Computed values

Formula, Space group, Theory, Largest atomic moment [μB], Magnetisation [T], Size of the spin polarisation at Fermi level [%], Lead of parallel spins over the best other order [meV per magnetic atom]
Sn7FeMg8Cu16Te32, No. 121, r2SCAN+rVV10, 3.51, 0.03, 65, 10